We ran PET-OMat-S (machine-learned potential) on trigonal In5GaP6 (P31m) and found that its compression modulus is 60 GPa. We ran PET-OMat-S (machine-learned potential) on tetragonal Mn3Co3Si2 (P-4m2) and found that its compression modulus is 127 GPa.